## activated complex [Ti(CH3CH(CH3)O)4·SiH4]‡ of the gas-phase silylation to Ti(CH3CH(CH3)O)3(SiH3) + CH3CH(CH3)OH, singlet PES
ωB97X-D3(BJ) results
absolute value of the imaginary frequency: 1039 cm-1
titanium–hydrogen interatomic distance for the additional bond joining the reactants: 2.13 Å
Mayer bond order of the additional Ti–H bond between the two reactants: 0.13
total Hirshfeld charge of the reactant 1 fragment: 0.19 e